DFT results

crystal  symmetry  functional  net magnetic moment μ [μB/atom]
CoFeO3  R3c  r2SCAN+U  0.00
Mg4CdZnN4  I212121  r2SCAN  0.00
AlBS3  C2/m  r2SCAN+rVV10  0.00
KMn2F7  C2/c  PBE  0.80
Li8Bi2PdO10  C2/m  r2SCAN  0.00
K2Zn3SiAs4  C222  r2SCAN+rVV10  0.00
Bi2Ge2Se5  P-3m1  r2SCAN+rVV10  0.00
Ti2VC2  Fddd  r2SCAN  0.00
Li3AsSe4  I-42m  r2SCAN  0.00
SrNbF7  P21/m  r2SCAN  0.00
KNi2AlO6  Cm  r2SCAN+rVV10  0.00
RbGdPt6B2  P6/mmm  r2SCAN  0.00